First-principles data

[GW (G₀W₀@PBE)] zinc-blende AlN: theoretical band gap = 4.75 eV; vs expt.: band gap = 5.34 eV (zincblende)
[PBE0@PBE] Sb2Se3 in Pnma, No. 62, two-dimensional crystal, 2 layers: theoretical band gap = 1.80 eV; vs expt.: bulk Sb2Se3 (Pnma): band gap = 1.18 eV (298 K)
[PBE] SnGeO4 in I41md, (110) surface, 4.7 Å film: theoretical band gap = 1.98 eV
[PBE] PbCdTe2(11-20) surface in R-3m, No. 166, 9.0 Å film: theoretical band gap = 0.74 eV
[PBE0@PBE] NaAuO2(1 0 0) surface in C2/m, No. 12, 11.9 Å film: theoretical band gap = 3.36 eV
[PBE+D3] SbAsP2 in P1, No. 1, two-dimensional crystal, 1 layer: theoretical band gap = 0.55 eV
[GW (G₀W₀@PBEsol)] Na2AuAs in Cmcm, No. 63: theoretical band gap = 0.56 eV
[PBE+D3] H2Cd2O2BrCl in P3m1: theoretical band gap = 1.75 eV